vdW-DF2 run on dimethylaminotrimethylsilane (DMATMS) inhibitor on uncovered Cu(110), molecularly adsorbed at 0.93 per nm² finished: shortest bond from adsorbate N to surface Cu = 2.37 Å